Computed values

Q: What does rev-vdW-DF2 give for the band of the bend of SiH bonded to Ge and two Si (2 modes per cell) beside the reacting site before the step PH3(g) → PH2* + H* (at two bonded surface atoms (bare Ge and bare Ge)) on H-terminated Si(110) (apart from the reaction site) (1.3 nm² cell) (remark: not checked against measurements)?
A: The IR band intensity per simulation cell (electric field along the surface normal) is 2.0 km/mol.

Q: What does r²SCAN give for an As_i center in beta-Ga2O3 (charge +5)?
A: The radial distance R of the 2 nearest O atoms from As is 1.83 angstrom, the force constant k of the As–O stretch (2 nearest O atoms) is 10.2 eV/Å², the d(As–O) for the 3rd–6th nearest O atoms is 1.85 angstrom and the As–O bond-stretching force constant k (3rd–6th closest O atoms) is 7.3 eV/Å².

Q: What does optB86b-vdW on r2SCAN geometries give for Li migration by the vacancy mechanism in Ni2Al3 (space group P-3m1) (on Ni's site, paired with a vacancy of Ni) (remark: not checked against measurements)?
A: The impurity–vacancy binding energy (positive if attractive) is 0.07 eV.

Q: What does rev-vdW-DF2 give for solid Ti(C11H19N2)3(C2H2N3) (C11H19N2 has SMILES CC(C)(C)c1cc(C(C)(C)C)[n-]n1, C2H2N3 has SMILES c1nc[n-]n1) (molecular crystal, space group P21/c, 4 formula units per primitive cell)?
A: The mass density is 1.150 g/cm^3 and the unit cell dimension along the unique axis is 19.067 angstrom.

Q: What does LC-ωPBE-D3(BJ)/SMD//B3LYP-D4 give for the aqueous cleavage of the Si-N bond of Si(NHSiH3)2F-NHSiH3 (a cluster model of silicon nitride) by HF with H3PO4 (3 further explicit waters, etchant at 1 mol/L, its parts already together, associative path) (remark: this method missed its lab check; another of the molecules may react from a side branch more easily; rough, as its top isn't a saddle; ωB97M-V's Si-N barriers are far below those from measured etch rates)?
A: The Gibbs free energy barrier at 25 °C (largest rise from the reactants or any preceding minimum) is 44.1 kJ mol⁻¹ and the lg(k/s⁻¹) per bond from Eyring theory at 25 °C and c(preassociated etchant) = 1 mol/L is 5.1.

Task: estimate the r2SCAN-D4/SMD//B3LYP-D4 result for the aqueous cleavage of the Si-H bond of Si(SiH3)3-H (a cluster model of silicon) by water (no further explicit waters, etchant at 1 mol/L, direct path with no adduct) (remark: this method missed its lab check).
Answer: complexation free energy at 25 °C (reactant complex minus separated reactants) 11.3 kJ mol⁻¹, Gibbs energy of the activated complex minus that of the isolated reactants at 25 °C (Si–O formation and Si–H rupture with transfer of hydrogen) 177.0 kJ mol⁻¹ and Gibbs free energy of the product complex relative to the separated reactants at 25 °C -24.6 kJ mol⁻¹

Task: estimate the rev-vdW-DF2//r2SCAN+rVV10 result for the etch step *RuO2 + *Cl → RuO2Cl(g) (the Ru is an adatom, and takes Cl from the terrace) on Ru(10-10) + 6.5 Cl nm⁻² (terrace) (0.92 nm² cell) (remark: not checked against measurements; its electronic state is in doubt; r2SCAN+rVV10's magnetism here may be an artefact).
Answer: reaction barrier 0.44 eV and reverse activation barrier relative to the adsorbed products 0.22 eV

Task: estimate the GGA-PBEsol result for the band of the O-H stretch of OH bonded to Si (the higher in wavenumber of 2 such; one mode per cell) at the reacting site after the step Y-O-H* + HfCl4 → Y-O-HfCl3* + HCl (earlier: YCp3 binds at O-H and loses Cp as CpH, then H2O replaces the grafted group's Cp with OH, releasing CpH (twice)) on α-cristobalite SiO2(101) with 4.9 single silanols per nm² (1.6 nm² cell) (remark: not checked against measurements; another conformer than in r2SCAN+rVV10; one OH had gained or lost an atom beforehand, which the equation doesn't show; the product may have lower forms).
Answer: IR band intensity per simulation cell (electric field along the surface normal) 44 km/mol

Task: estimate the r2SCAN+rVV10//rev-vdW-DF2 result for the reaction (EtCp)* → cyclo[C(CHCH3)CHCHCHCH]* + H* on Co/Si-terminated CoSi2(110) (remark: not checked against measurements).
Answer: reaction energy with each species adsorbed separately -0.39 eV

Q: What does r²SCAN give for v_As-H_i in cubic AsGa (net spin 0 μB at charge 0 and 1 μB at charge -1, in a metastable form at charge 0 and -1) (remark: one charge is never the lowest (negative U); from an extrapolated curve; such values missed their lab check)?
A: The Franck–Condon shift dFC in charge state -1, from the geometry of charge state 0 is 0.43 eV and the Huang–Rhys factor in charge state -1, starting from the geometry of charge state 0 is 37.

Task: estimate the ωB97X-D3(BJ) result for the transition state of the gas-phase protolysis SiH(OCH3)3 + H2 → SiH2(OCH3)2 + CH3OH (singlet path).
Answer: interatomic distance R(Si-O) of the cleaving bond 1.85 angstrom, Mayer bond order of the scissile silicon–oxygen bond 0.64, scissile H–H bond length 1.14 angstrom, Mayer BO (H-H, breaking) 0.38, bond-forming Si···H distance 1.81 angstrom and Mayer bond order of the forming Si-H bond 0.49

Q: What does r²SCAN give for an O atom (bonded to 3 In at 2.11 to 2.16 Å) in amorphous InGaZnO_x (In/Ga/Zn molar ratio 4/1/1) (defect-free, quenched sample 5) (remark: such values missed their lab check; a learned potential made the glass)?
A: The ¹⁷O quadrupole coupling constant (C_Q) is 3.08 MHz and the EFG asymmetry parameter η is 0.46.

Q: What does PBEsol on HSE06 geometries give for an Ir_Hf center in baddeleyite-type HfO2 (charge -2, spin 1/2, about C1 symmetry, nucleus: O with 1 Ir at 1.99 Å and 3 Hf at 2.11 to 2.25 Å, 1.99 Å from the atom with the most spin) (remark: this charge is never the stable one)?
A: The isotropic ¹⁷O hyperfine constant A_iso is -4.91 MHz, the ¹⁷O anisotropic HFCC A_aniso (A∥ = A_iso + 2A_aniso) is -10.7 MHz, the electric quadrupole interaction constant eQV_zz/h of O-17 is -2.56 MHz and the ∫(ρ↑ − ρ↓) dV over the atom's Voronoi cell is 0.075 electrons.

Q: What does RPBE-D3//r2SCAN+rVV10 give for SiH2(NEt2)2 adsorbed on Ge(100)-(2×1), with one Cl on each dimer atom (coverage 0.39 per nm², intact) (remark: not checked against measurements)?
A: The binding energy to the surface (negative if bound) is -0.47 eV.

Q: What does PBE0-D3(BJ) on r2SCAN+rVV10 geometries give for the reaction Ge-Ge + H2O → Ge-OH + H-Ge of one molecule with one Ge-Ge bond in GeSe glass (at one 2.5 Å bond picked as typical, with the attacked Ge bonded to 2 Se and 2 Ge, and the leaving Ge to 2 Se and 2 Ge at angles of 92°, 99° and 144° to the bond) (remark: the same calculation in r2SCAN+rVV10 missed its lab check on reaction energies; a learned potential made the glass)?
A: The energy of reaction from the separated gas molecule and glass, negative when energetically favored is 0.73 eV.

Q: What does PBEsol at r2SCAN's lattice give for Sc on Si's site next to interstitial F in 4H-SiC (space group P63mc) (4H polytype, charge 0, C1 symmetry)?
A: The fluorine–carbon bond distance in the defect center is 1.430 angstrom.